amorphous InGaZnO₄ generated with a cooling rate of 3 K/ps, Zn atom (neighbours O at 1.95, 1.99, 2.03 and 2.04 Å; nearest metal Zn at 2.95 Å; 2.43 Å from the defect) at interstitial H (charge +1; as a hydroxyl; nearest metals Ga at 2.3 Å, Zn at 2.4 Å, Zn at 2.5 Å, Ga at 2.6 Å and Zn at 3.2 Å) by HSE06 ΔSCF on r²SCAN geometries (remark: not checked against measurements; a learned potential made the glass; without the cell's charged background, about 0.2 eV higher per unit of positive charge) -> Zn 2p XPS binding energy shift vs. the mean over Zn atoms in the defect-free film 0.48 eV
CoCp2 adsorbed on bare α-quartz SiO2(0001), closed by siloxane bridges, 0.70 intact molecules per nm² by rev-vdW-DF2//r²SCAN+rVV10 (remark: not checked against measurements) -> adsorption energy E_ads (negative = exothermic) -0.38 eV